First-principles data

C₁₂H₁₄I₂N₂ (space group P2₁/c, No. 14)
functional: r²SCAN+rVV10
zz component of the N electric-field-gradient tensor in its principal axis system: -1.75 ×10²¹ V/m²
ηQ(N): 0.10
magnitude of the N quadrupole coupling constant: 0.863 MHz
position of the highest-frequency peak in the nitrogen NQR spectrum: 0.670 MHz
zz component of the I electric-field-gradient tensor in its principal axis system: -2.99 ×10²¹ V/m²
ηQ(I): 0.42

Ca₆Bi₂ON (space group Fm-3m, No. 225)
functional: r²SCAN
zz component of the Ca electric-field-gradient tensor in its principal axis system: -6.19 ×10²¹ V/m²
ηQ(Ca): 0.00
magnitude of the Ca quadrupole coupling constant: 6.10 MHz
position of the highest-frequency peak in the calcium NQR spectrum: 1.31 MHz
zz component of the Bi electric-field-gradient tensor in its principal axis system: 0.00 ×10²¹ V/m²
zz component of the O electric-field-gradient tensor in its principal axis system: 0.00 ×10²¹ V/m²